Crystal, Symmetry, System, Method, Remark, Result
cyclo-CCHCHCHCH adsorbed on Ru(10-11), -, -, optB88-vdW//rev-vdW-DF2, the same calculation in rev-vdW-DF2 missed its lab check, formation energy ΔE_f with respect to gaseous CH4 and H2 4.13 eV
Mo, "Im-3m, no. 229", bound pair of Mo vacancies, RPBE, "the same calculation in r2SCAN missed its lab check on diffusion in compounds, but not in pure metals", energy of formation 5.49 eV
PH2 adsorbed on the Rh(211) surface, -, -, RPBE//rev-vdW-DF2, "the same calculation in rev-vdW-DF2 missed its lab check; some starts fell apart, so it may be short-lived", formation energy ΔE_f with respect to gaseous PH3 and H2 -1.63 eV
"interstitial O2 molecule in InGaZnO4 (amorphous, low density, 5.24 g/cm³)", -, "site adjoining a void, optimized at q = 0 to O2 of spin multiplicity 3, one O with no M–O bond, the other with a 2.40 Å bond to Zn, ε_F at the CBM, chemical potential set by O2 gas", DD-PBE0, "a learned potential made the glass; not checked against measurements, and a related check on crystals missed; without dispersion; one site in one model", formation energy in charge state 0 0.19 eV; formation energy in charge state -1 -0.90 eV; formation energy in charge state -2 -1.55 eV